crystal & space group & case & functional & remark & result \\
\hline
witherite (BaCO3) & Pnma & S on O's site, site 4c at 0.09 0.25 0.6 & r2SCAN with HSE06 band edges & further charges may be stable & unpaired electron count at charge +1 1; unpaired electron count at charge 0 0.00 \\
CuNbO$_{3}$ & C2/m, monoclinic & C-for-O substitution, 4i site at (0.13, 0, 0.44) & r2SCAN with HSE06 band edges & further charges may be stable & unpaired electron count at charge +4 0.00; unpaired electron count at charge +3 1; unpaired electron count at charge +2 0.00; unpaired electron count at charge -2 0.00 \\
tetradymite (Bi$_{2}$STe$_{2}$) & R$\bar{3}$m, rhombohedral & S-on-Bi antisite defect & r2SCAN+rVV10 with HSE06 band edges & further charges may be stable & unpaired electron count at charge 0 1; unpaired electron count at charge -1 0.00 \\
t-HfO$_{2}$ & - & Nb-for-Hf substitution & r2SCAN with HSE06 band edges & - & unpaired electron count at charge +1 0.00; unpaired electron count at charge 0 1; unpaired electron count at charge -1 2 \\